Computed values

Zr₃Te (P4/mmm)
functional: PBEsol
volume: 22 Å³/atom

TaPd₆Cu₅ (Cmmm)
functional: PBEsol
volume: 13 Å³/atom

Hf₄FeZn (P4/mmm)
functional: GAM
remark: doubtful: a missing or small moment may come from starting with too little spin, or none
volume: 19 Å³/atom

Mo₂CSi (P6̄m2)
functional: PET-MAD-S 1.6 (machine-learned potential)
volume: 12 Å³/atom

Mg2CuAl (P4mm)
functional: EAM (force field)
volume: 18 Å³/atom

KHCl2 (C2/m)
functional: HSE06
volume: 32 Å³/atom

WPd₂ (Immm)
functional: PET-OMat-S (machine-learned potential)
volume: 15 Å³/atom

TaIr₂Cu (I4/mmm)
functional: PBEsol
volume: 14 Å³/atom